Q: What does r2SCAN give for a Ga atom (bonded to 4 O; 2.44 Å from the defect) at interstitial H (charge -1; as a hydroxyl; nearest metals Ga at 2.4 Å, Zn at 2.5 Å, Ga at 2.5 Å, Zn at 2.7 Å and Zn at 2.8 Å) in InGaZnO4 (amorphous, quench rate = 3 K/ps) (remark: not checked against measurements; a learned potential made the glass; it may ionize in a larger cell; metals trap two of the electrons, and in HSE06 such forms are almost never as stable as charge +1; includes a lasting rearrangement of the glass; without the cell's charged background, about 0.2 eV higher per unit of positive charge; with the core hole its sign may differ)?
A: The initial-state ΔBE(Ga 1s) vs. the Ga mean in the defect-free film is -0.21 eV and the initial-state contribution to the Ga 1s binding energy shift, referenced to the same atom with no defect present is -0.34 eV.